Simulation summary

a search for hops corrected in HSE06 (with a learned potential, which alone relaxed some or all structures) predicts that VCuF6 (P-1) (remark: here with no correction for the supercell's size) has a migration barrier for F by vacancies in all three directions, by HSE06 of 1.03 eV.
HSE06 (on a learned potential's structures, which DFT didn't relax again where its forces were small, with any size correction from that potential's own relaxations, and in HSE06's lattice) gives BaCo2F6 (Fm-3m) (ion: F, by: vacancy, directions: 3) a migration barrier for F by vacancies in all three directions, by HSE06 of 0.35 eV.